Calculated properties

Task: estimate the r2SCAN+rVV10 result for an F atom (in CHF2; bonded to C; one of 2 alike) of reacted CF2 (turned into CHF2 (with H from the slab, on O)) on 4H-SiC(0001), with one OH on each top Si atom (coverage 1.02 per nm²) (remark: an idealized termination; other products may be lower).
Answer: bond length F-C 1.36 Å and height above the adsorbate-free surface's top heavy atom 1.9 Å